Computed values

monoclinic ZrO2 in P21/c, interstitial N, charge +2, spin 1/2, about C1 symmetry, nucleus: Zr with 7 O at 2.03 to 2.28 Å, 2.96 Å from the atom with the most spin; r2SCAN on HSE06 geometries; quadrupole coupling eQVzz/h of ⁹¹Zr -27.4 MHz; net spin on the atom (in its Voronoi cell) 0.009 electrons
zinc-blende Si0.5Ge0.5, H at an interstitial site neighboring a Si vacancy, an ordered alloy, charge +1, C3v symmetry, local vibrational mode: the 2nd highest of 2, a bend or wag of H across its bond to Ge, 2-fold degenerate; DFT (r2SCAN) (remark: a nearby empty level may soften the modes too much; the cell may be too small); harmonic wavenumber 542 cm-1; harmonic wavenumber (64-site cell, one k-point) 553 cm-1
(2×1) Si(100) with H on every dimer atom, one each, etch step H2O2(g) → H2O (near the surface, with no covalent bond to it) + O (on the site's own Si and its neighbour Si), with the surface's Si-Si (the named bond) parted (the first reaction of H2O2 near the Si-Si dimer bond of (*Ge)(*Si)(*SiH)SiH; Ge in place of one of the site's Si neighbours), cell area 1.18 nm²; HSE06-D3(BJ)//r2SCAN+rVV10 with a CCSD(T) cluster correction (remark: r2SCAN+rVV10 missed its lab check on barriers; another bond may react more easily); activation barrier (from the adsorbed state) 1.11 eV; transition-state energy (relative to the separated reactants) 0.90 eV; reverse barrier 6.43 eV; overall barrier (largest rise from any state to a later one) 1.11 eV
InN in No. 186, I2 stacking fault on (0001), free-hole density of 2×10²⁰ /cm³; DFT (r2SCAN) (remark: not checked against measurements); fault energy 82.8 mJ/m²
SiH2(OH)–GeH3 + H2O (aqueous Si–Ge cleavage, SiGe cluster model), microsolvated by 3 additional waters, in pure water, associative channel; ωB97M-V/SMD//B3LYP-D4 (remark: this method missed its lab check); electronic energy of the product complex relative to the separated reactants -112.1 kJ/mol
gas-phase dissociative electron attachment e⁻ + Mo(NtBu)2Br → Mo(NtBu)2 + Br⁻; ωB97M-V//ωB97X-D3(BJ) (remark: not checked against measurements; a ground state's spin is unsure); thermochemical threshold energy at 0 K 0.85 eV
low-density amorphous InGaZnO4 (4.75 g/cm³), Ga atom (neighbours O at 1.83, 1.86 and 1.91 Å; nearest metal Ga at 3.18 Å; 2.68 Å from the defect) with the most spin in its sphere at an O vacancy holding one H (charge 0; as H on metal; the missing O was bonded to 2 Ga and 1 Zn; nearest metals Zn at 1.7 Å, Ga at 1.7 Å, Ga at 2.7 Å, Ga at 3.6 Å and In at 3.8 Å); DFT (r2SCAN) (remark: a learned potential made the glass; it may ionize in a larger cell; this form is never the stable one in HSE06); net s spin on the atom (in its PAW sphere) 0.095 electrons; net p spin on the atom (in its PAW sphere) 0.076 electrons; net d spin on the atom (in its PAW sphere) 0.007 electrons
O-deficient, Mg-doped monoclinic Hf0.5Zr0.5O2 (P21/c), 3.12% of cation sites holding Mg and 1.56% of O sites empty for charge neutrality, fully relaxed, single Zr16Hf15MgO63 SQS; r2SCAN+rVV10 (remark: not checked against measurements); mean optical permittivity 4.66
a shorted capacitor of polar (Pca21) ZrO2 (001) between Mo(110) electrodes, 8 cation planes thick, bcc Mo strained to fit the film, abrupt single-domain model, polarization counted from cubic fluorite; TASK on r2SCAN+rVV10 geometries (remark: the same calculation in r2SCAN+rVV10 missed its lab check; includes any change in the interface's bonding); change in the electron barrier on polarization switching (pointing away from the electrode minus toward it) 0.19 eV
La substituting for Hf paired with an O vacancy at the 180° domain wall on (100) in polar orthorhombic (Pca2₁) HfO2, tetragonal mode unflipped at the wall, zero polar-layer shift, total defect charge +1, sites (0.5, 0, 0.5) and (0.25, -0.25, 0.75) of the nonpolar prototype cell, 3-fold O site, areal pair density 1/(51 Å²); HSE06 on r2SCAN+rVV10 geometries (remark: not checked against measurements; the defect's form is only metastable; uncorrected for its images' field, which can attract the wall; the defect changes its form as the wall passes); size of its energy difference between the two domains 0.427 eV
Si(SiH3)2(OH)–GeH3 + H2O (aqueous Si–Ge cleavage, SiGe cluster model), extra explicit H2O: 3, medium: pure water, mechanism: direct with no adduct; ωB97M-V/C-PCM//B3LYP-D4 (remark: this method missed its lab check; ωB97M-V's barriers for Ge and SiGe are far above those from measured etch rates); Gibbs energy barrier at 25 °C (largest rise from the reactants or any minimum reached first) 81.2 kJ/mol; log10 of the Eyring rate per bond in s⁻¹ (25 °C, in pure water) -1.4
one Cd atom on free-standing pristine monolayer 1T-PtSe2, at the transition state for passing through; r2SCAN+rVV10; deformation energy of the sheet 5.00 eV
anatase TiO2 with 1 Ba for Ti and 2 Ta for Ti in 8 formula units, lowest arrangement found, stress-free, space group P2, the ideal anatase cell's axes a ≤ b; DFT (LDA) (remark: the same calculation in PBEsol on the r2SCAN+rVV10 structure missed its lab check); optical permittivity along a 5.63; optical permittivity along b 5.63; optical permittivity along c 5.10
dissociative attachment of a free electron to P(O)H (gas phase, products PO⁻ and H); r2SCAN-D4//ωB97X-D3(BJ) (remark: not checked against measurements); thermochemical threshold energy at 0 K 1.38 eV
reaction [Ta(O2)2(OH)2(H2O)]⁻ + H2O2 ⇌ [Ta(O2)3(H2O)2]⁻ + H2O in aqueous solution, ligand, in any protonation state: peroxide; ωB97M-V/SMD//B3LYP-D4 with 12 explicit outer waters (remark: not checked against measurements, and ωB97M-V/SMD's mean absolute error on binding constants is 1.8 log units); log10 of the equilibrium constant at 25 °C 3.2; standard Gibbs energy of reaction at 25 °C -18.2 kJ/mol
amorphous In-Ga-Zn oxide (In:Ga:Zn = 4:2:3), O atom (bonded to 3 In and 1 Zn at 2.10 to 2.25 Å), defect-free, quenched sample 3; LAK on r2SCAN geometries (remark: such values missed their lab check; a learned potential made the glass); quadrupole coupling C_Q of ¹⁷O 2.44 MHz